GW (G₀W₀@r²SCAN) gives PZO (#99) a theoretical minimum vertical gap between the valence and conduction bands of 3.99 eV, a quasiparticle renormalization factor Z at the VBM of 0.77, a renormalisation factor Z at the conduction-band minimum of 0.83, a bandgap calculated with spin–orbit coupling (SOC) of 3.20 eV and a theoretical minimum direct band gap with spin-orbit coupling of 3.73 eV.
r²SCAN gives Li₂BaMg₂Si₂ (#166) a bulk modulus of 42 GPa.
HSE gives Ba₃Sb₄ (#43) a theoretical minimum vertical gap between the valence and conduction bands of 0.98 eV, a bandgap calculated with spin–orbit coupling (SOC) of 0.72 eV and a theoretical minimum direct band gap with spin-orbit coupling of 0.87 eV.
r²SCAN predicts that BaNiIn₄ (#51) has a Ba 5d PDOS at EF (states/eV/Ba atom) of 0.30, a Ni 3d PDOS at EF (states/eV/Ni atom) of 0.42, an In 5s PDOS at EF (states/eV/In atom) of 0.085 and an In 5p PDOS at EF (states/eV/In atom) of 0.23.
r²SCAN gives TaNb₂B₆ (#191) an electronic density of states at the Fermi level N(EF) of 0.32 per eV per atom.
r²SCAN+rVV10 predicts that RbFeHfTe₃ (#2) has an average volume per atom of 31.1 Å³ per atom.
r²SCAN gives CsCl-type YbIn an unscreened plasma energy of the conduction electrons of 4.67 eV, a lowest plasmon frequency of 11.44 eV, a solar absorptance αs (opaque) of 37 %, a visible light transmission (VLT) through a 10 nm film of 20 % and an average imaginary part of the interband relative permittivity (800–2500 nm) of 38.
r²SCAN gives Y6BiP3S2 (C2/m) an interband ε2 at 3 eV of 7.8 and an interband ε2 at 5 eV of 8.0.
r²SCAN+U predicts that Sr₂NiRuO₆ (#87) has a magnetic moment at the Ni site of 1.72 μ_B and a magnetic moment at the Ru site of 1.11 μ_B.
r²SCAN predicts that Bi2CmO4At (P4/mmm) has an in-plane electron effective mass m*ab of 0.14 m0 and an electron effective mass along c of 0.54 m0.
r²SCAN shifted to the HSE06 gap predicts that ZrZnPN (#166) has a zero-frequency electronic refractive index of 3.33, an optical permittivity ε_opt of 11.1, a 589 nm refractive index of 3.81, a static electronic birefringence of 0.198, an optical anisotropy Δn (589 nm) of 0.264 and an E_onset (direct absorption, α = 1/μm) of 1.81 eV.
r²SCAN+rVV10 gives C₁₂H₁₂CdCl₂N₄ (#2) a m* of holes at 5° from the a-axis of 2.5 m0 and an effective mass of holes at 10° to the ab-plane normal of 13 m0.
HSE gives Ag₃ReBr₂F₆ (#12) a theoretical band-gap energy of 1.42 eV.
r²SCAN gives Pa2MgIr2 (P4/mbm) a bandgap calculated with spin–orbit coupling (SOC) of 0.00 eV.
r²SCAN predicts that MoPt2GeSi2 (Pmc21) has a Mo 4d PDOS at EF (states/eV/Mo atom) of 0.43, a Pt 5d PDOS at EF (states/eV/Pt atom) of 0.12, a Ge 4s PDOS at EF (states/eV/Ge atom) of 0.039, a Ge 4p PDOS at EF (states/eV/Ge atom) of 0.14 and a Si 3p PDOS at EF (states/eV/Si atom) of 0.091.
r²SCAN+U predicts that Cs₂UI₂Br₄ (#139) has a ⟨V_Bader⟩(Cs) of 42.4 Å3, a ⟨V_Bader⟩(U) of 20.4 Å3, a ⟨V_Bader⟩(I) of 52.9 Å3 and a ⟨V_Bader⟩(Br) of 43.0 Å3.